compound	system	functional	remark	shortest bond length Rh-Rh [Å]	longest bond length Rh-Rh [Å]	bond length Rh-C (to the adsorbate) [Å]
Rh(111) (clean surface)	surface Rh atom (bonded to 9 Rh, and to C of the adsorbate; level with the adsorbate-free surface's top heavy atom) beside intact adsorbed RuCp2, θ = 1.01 nm⁻²	r2SCAN+rVV10	partly dissociated, with a bond stretched by over 18%; at best metastable, as a reacted form is lower	2.65	2.73	2.06